* PbO (space group I4/m), copper on the lead site, 1 in 12: HSE06 hybrid DFT (remark: doubtful) calculated width of the largest electronic gap close to E$_{F}$ 2.059 eV [observed: undoped PbO (phase not stated): band gap = 2.0 eV]
* Cd3S2Se (space group Pmn21), Zn substituting for Cd (next to 4 S), 1 in 12: DFT (PBEsol) calculated width of the largest electronic gap close to E$_{F}$ 0.671 eV, calculated ε(lowest unoccupied) − ε(highest occupied) 0.671 eV
* Ba$_{3}$W$_{2}$O$_{9}$ (space group R-3c), gadolinium on the barium site, 1 in 6: HSE06 hybrid DFT calculated width of the largest electronic gap close to E$_{F}$ 3.759 eV, calculated ε(lowest unoccupied) − ε(highest occupied) 1.102 eV, total spin magnetic moment of the cell 6 Bohr magnetons, largest local magnetic moment (spin contribution) 6.944 Bohr magnetons
* MgVO$_{2}$ (space group I4$_{1}$/amd), molybdenum on the vanadium site, 1 in 8: HSE06 hybrid DFT calculated width of the largest electronic gap close to E$_{F}$ 1.572 eV, calculated ε(lowest unoccupied) − ε(highest occupied) 1.572 eV, total spin magnetic moment of the cell 1 Bohr magnetons, largest local magnetic moment (spin contribution) 2.362 Bohr magnetons
* Ba$_{2}$SrCaO$_{4}$ (space group P2/m): r2SCAN+D4 calculated width of the largest electronic gap close to E$_{F}$ 2.755 eV, calculated ε(lowest unoccupied) − ε(highest occupied) 2.755 eV
* Sn$_{6}$SiO$_{8}$ (space group F-43m), selenium on the tin site, 16.7% Se: HSE06 hybrid DFT (remark: doubtful: the cell's symmetry or starting geometry may have kept it from a lower structure) calculated width of the largest electronic gap close to E$_{F}$ 1.630 eV, calculated ε(lowest unoccupied) − ε(highest occupied) 1.630 eV
* RbCl (space group R3m), cesium on the rubidium site (site 1 of 2), 1 in 14: BEEF-vdW calculated width of the largest electronic gap close to E$_{F}$ 4.840 eV, calculated ε(lowest unoccupied) − ε(highest occupied) 4.840 eV [observed: undoped RbCl (Fm-3m): band gap = 8.3 eV]
* Si (space group P222$_{1}$), neutral vacancy (site 3 of 7), 72-atom cell: HISS (remark: doubtful) calculated width of the largest electronic gap close to E$_{F}$ 0.646 eV, calculated ε(lowest unoccupied) − ε(highest occupied) 0.646 eV [observed: undoped Si (Fd-3m): band gap = 1.11 eV (indirect)]
* LaCuO$_{3}$ (space group P2$_{1}$/c), neutral oxygen vacancy (site 3 of 3), 40-atom cell: HSE06 hybrid DFT (remark: doubtful) calculated width of the largest electronic gap close to E$_{F}$ 1.477 eV
* trigonal KLiSO$_{4}$, cadmium on the lithium site, 1 in 6: DD-r2SCANH (remark: doubtful) calculated width of the largest electronic gap close to E$_{F}$ 4.279 eV
* Al$_{4}$P$_{2}$AsSb (space group I-4): HSE06 hybrid DFT calculated width of the largest electronic gap close to E$_{F}$ 1.838 eV, calculated ε(lowest unoccupied) − ε(highest occupied) 1.838 eV
* CdZn$_{3}$S$_{2}$Te$_{2}$ (space group R3m), gallium on the zinc site (next to 1 S and 3 Te), 1 in 12: r2SCAN meta-GGA calculated width of the largest electronic gap close to E$_{F}$ 0.207 eV, calculated ε(lowest unoccupied) − ε(highest occupied) 0.000 eV